DFT results

compound & symmetry & case & functional & remark & result \\
\hline
4H-Ag & P63/mmc & (11-20) top surface, current in that plane and perpendicular to [1-100], single crystal with fully diffuse surfaces & r²SCAN + a Boltzmann size-effect model & - & thin-film resistivity at 295 K and 5 nm thickness 11.0 uOhm cm; thin-film resistivity at 295 K and 10 nm thickness 6.73 uOhm cm; thin-film resistivity at 295 K and 20 nm thickness 4.37 uOhm cm \\
cubic scandium trialuminide & No. 221 & vacancy-mediated Ru diffusion, Al-site species + V_Al pair, chemical-potential range cut off by elemental precipitation or spontaneous vacancies, stability against other compounds not imposed & optB86b-vdW on r²SCAN geometries & the same calculation in r2SCAN missed its lab check; diffusion in real samples may be far faster & E$_{a}$ for diffusion, equilibrium c$_{v}$, Al-rich 3.41 eV; E$_{a}$ for diffusion, equilibrium c$_{v}$, Sc-rich 2.77 eV \\